Fe2PtNi (Cmmm, no. 65) was studied in DFT (LDA), where its net spin moment equals 1.62 μ_B/atom. Within DFT (LDA), AgCoO2 (silver cobaltite) (P4/mmm, no. 123) (remark: not the ground state) is found to have a net spin moment of 0.80 μ_B/atom.